First-principles data

Calculations on V(110) on top of Y2SiO5(001) with r2SCAN+rVV10 (remark: this method failed a lab check: a work of adhesion's change between two substrates) yield an ideal work of separation of 1.64 J/m^2, an adhesion energy Wad (capped at twice the metal's surface energy) of 1.64 J/m^2 and a θc of 116 deg.
Calculations on a NaSb0.75Ta0.25O3/PbSnO3 heterostructure grown on GdScO3(001) with a dielectric-dependent hybrid + spin-orbit coupling yield a band offset VBM(NaTa0.25Sb0.75O3) − VBM(PbSnO3) of -1.11 eV, a calculated Eg(NaTa0.25Sb0.75O3) of 3.91 eV and a calculated Eg(PbSnO3) of 3.22 eV.
Calculations on Y3MgOs2Ir2 [P4/mmm] with r²SCAN (remark: the magnetic order is undecided) yield a total magnetic moment per atom of 0.0 μB per atom.
Calculations on trigonal MgI2(0001) on trigonal CaMg2As2(0001), coincidence cell 2 with r2SCAN+rVV10 yield an ideal work of separation of 0.206 J/m^2, a shortest interatomic distance across the interface of 3.33 Å and an interfacial dipole energy of -0.446 eV.
With r²SCAN, we obtain for tetragonal GaIr5Ti2 [P4/mmm, No. 123] a total magnetic moment per atom of 0.0 μB per atom.
Calculations on hexagonal VB2(10-12) on orthorhombic V2B3(010) with r2SCAN+rVV10 yield an ideal work of separation of 5.89 J/m^2, a shortest interatomic distance across the interface of 2.24 Å and a Φ(VB2) − Φ(V2B3) of -0.251 eV.
Calculations on a Ge/Si heterostructure grown on Si0.875Sn0.125(001) with HSE06 + spin-orbit coupling yield a band offset CBM(Si) − CBM(Ge) of -0.703 eV, a band offset VBM(Ge) − VBM(Si) of 0.717 eV, a calculated Eg(Ge) of 0.694 eV and a calculated Eg(Si) of 0.708 eV. Measurements on the interface of Si with Ge find a conduction band offset of 0.15 eV (in size, n-N heterojunction, current-voltage) and a valence band offset of 0.4 eV (Ge's edge is the higher, inferred from common Al2O3 conduction band reference, not a direct heterojunction, internal photoemission).
Calculations on P-6m2 NbN(10-10) on I4/mmm Pt2Si(101) with r2SCAN+rVV10 yield an ideal work of separation of 1.51 J/m^2, a shortest interatomic distance across the interface of 2.17 Å and a Φ(NbN) − Φ(Pt2Si) of 0.516 eV.
With r2SCAN+rVV10, we obtain for tetragonal Nb5Si3(100) on cubic CaTe(100) a shortest interatomic distance across the interface of 2.80 Å and an interfacial dipole energy of 0.909 eV.
With r2SCAN+rVV10, we obtain for monoclinic ScTaO4(010) on monoclinic ZnV2O6(001) an ideal work of separation of 1.13 J/m^2, a shortest interatomic distance across the interface of 1.84 Å and an interfacial dipole energy of -0.242 eV.
Calculations on Ni(001) on top of ZrN(001) with r2SCAN+rVV10 yield an ideal work of separation of 3.28 J/m^2, an adhesion energy Wad (capped at twice the metal's surface energy) of 3.28 J/m^2, a θc of 82.7 deg and a vertical distance across the interface of 2.17 Å.
With r2SCAN+rVV10, we obtain for tetragonal MnIr(110) on cubic SrTiO3(110), coincidence cell 2 (remark: this method failed a lab check: work of separation) an ideal work of separation of 1.47 J/m^2.